{"formula": "clean tungsten (110) surface", "case": "tetrakis(dimethylamido)hafnium adsorbed on a full inhibitor layer of thiophene (bound by thiophene → C4H4S*; 2.7 per nm²), less one molecule per cell,, simulation cell cross-section 1.48 nm²", "xc": "r²SCAN+rVV10", "nearest-neighbor distance from the molecule's H to surface W [Å]": 2.25, "elevation of the precursor's Hf above the highest non-hydrogen atom of the undisturbed layer [Å]": 3.3, "sum of the Bader net atomic charges over the adsorbed molecule [e]": 0.03}